Simulation summary

According to HSE06, the (111) surface of Ti$_{6}$CSb$_{2}$ [No. 225] (d$_{slab}$ = 14.3 Å) has a N(E) within ~0.2 eV of E$_{F}$ of 0.561 states/eV per atom.
According to MS-PBEl, Mg$_{3}$Y$_{3}$CuGe$_{2}$ [No. 189] (remark: doubtful) has a N(E) within ~0.2 eV of E$_{F}$ of 0.271 states/eV per atom.
At the r2SCAN+rVV10 level, the (11-20) surface of PbCdSnS3 [P3m1] (6.0 Å film) shows a specific surface energy of 0.56 J m-2.
At the HSE06 level, Mg6AuZn [I4/mmm] shows a computed VBM–CBM gap of 0.00 eV.
According to PBEsol, Ti7VC4 [R3m] has a heat of formation of -0.69 eV atom⁻¹.
According to PBEsol, W$_{5}$Ir$_{4}$Ni [No. 123] has a N(E) within ~0.2 eV of E$_{F}$ of 0.556 states/eV per atom.
At the rMS-RPBEl level, Sn$_{2}$SbSe$_{4}$ [No. 43] shows a N(E) within ~0.4 eV of E$_{F}$ of 0.319 states/eV per atom.
At the HSE06 level, the (100) surface of Rb$_{2}$KTcO$_{4}$ [No. 82] (d$_{slab}$ = 6.3 Å) shows a computed minimum direct energy gap of 1.988 eV.
According to PBEsol, the (10-10) surface of Ca3N2 [R-3c] (7.1 Å film) (remark: doubtful: the gap is so narrow that the bands may be crossed or inverted) has a computed VBM–CBM gap of 0.03 eV. As measured, bulk Ca3N2 (α, anti-bixbyite, Ia-3) has a band gap of 1.55 eV.
At the HISS level, the (11$\bar{2}$0) surface of CoPt$_{2}$Ni [No. 166] (d$_{slab}$ = 4.0 Å) (remark: doubtful: it includes the strain energy of another functional's geometry) shows a specific surface energy of 2.06 J m-2.
According to optB88-vdW, AgAu$_{3}$Sn$_{4}$Sb$_{4}$ [No. 215] has a volume per atom of 27.4 Å^3/atom.
According to r2SCAN+rVV10, a freestanding sheet of Sn$_{2}$Te$_{2}$Se has a vacuum work function of 4.96 eV.
At the r2SCAN level, a (0001)-oriented film of EuHg$_{3}$ (~8 Å thick, outermost Eu replaced by Y) shows a N(E) within ~0.2 eV of E$_{F}$ of 0.897 states/eV per atom, a spin polarization near the Fermi level of 2.87 % and a largest atomic spin magnetic moment of 7.029 μ_B.
At the TM level, Zr$_{4}$AsSe$_{5}$ [No. 12] shows a computed VBM–CBM gap of 0.00 eV.
According to r2SCAN, neutral antisite Zr on the Ti sublattice (site 1 of 2) in ZrTi$_{4}$N$_{2}$ [No. 166] (supercell size: 28 atoms) has a N(E) within ~0.4 eV of E$_{F}$ of 0.841 states/eV per atom.
According to r2SCAN, Ag$_{5}$Sn [No. 65] has a volume per atom of 18.3 Å^3/atom.